Computed values

Compound, Symmetry, Theory, Result
Sr2CoPtN, P4/mmm, r2SCAN, Bader partial charge averaged over Sr sites 1.39 e; Bader partial charge averaged over Co sites 0.24 e; Bader partial charge averaged over Pt sites -1.47 e; Bader partial charge averaged over N sites -1.56 e
CrMn2Ir, P4/mmm, r2SCAN, volume-specific absorption cross-section σ_abs/V of a small sphere in H₂O (400–700 nm) 11 μm²/μm³; volume-specific absorption cross-section σ_abs/V of a small sphere in H₂O (700–1350 nm) 4.6 μm²/μm³
Ni14CuGe, Amm2, r2SCAN, V/N 11 Å³ per atom
Mg2NiIrAs2, Ibam, r2SCAN, DOS(EF) 0.36 per eV per atom
MgCrP2O7, P-1, r²SCAN+U, Cr quadrupolar coupling magnitude 4.39 MHz; Cr NQR frequency ν_NQR (highest line) 2.23 MHz
C4H4CuIN2S, P-1, r²SCAN+rVV10, elastic stiffness constant C44 14.6 GPa; elastic stiffness constant C55 7.5 GPa; elastic stiffness constant C66 11.7 GPa; elastic stiffness constant C14 -1.4 GPa; elastic stiffness constant C15 -0.6 GPa; elastic stiffness constant C16 -2.7 GPa
Cs3Ho2TmTe6, C2/m, r²SCAN+rVV10, electron effective mass along the b axis 0.39 mₑ; effective electron mass in the a direction 0.39 mₑ; electron effective mass perpendicular to the ab plane 0.58 mₑ
Ga2AlTe3, C2/m, r²SCAN+rVV10, elastic stiffness constant C11 27.7 GPa; elastic stiffness constant C12 16.7 GPa; elastic stiffness constant C13 11.4 GPa; elastic stiffness constant C22 78.4 GPa; elastic stiffness constant C23 8.8 GPa; elastic stiffness constant C33 58.4 GPa
RhIrIn2, Fm-3m, r2SCAN, R at λ = 450 nm 43 %; R at λ = 550 nm 49 %; R at λ = 633 nm 49 %; R at λ = 650 nm 50 %
UIrB3, P63/mmc, r2SCAN, V/N 11 Å³ per atom
CuAl2Si2O7F2, Pnma, r²SCAN+U, first-neighbor distance r(Si–O) 1.63 Å; first-neighbor distance r(Al–F) 1.81 Å; first-neighbor distance r(Cu–O) 1.95 Å
Rb3CrNp3Se8, R-3m, r²SCAN+rVV10, local magnetic moment on Cr 3.14 μB; local magnetic moment on Np 3.50 μB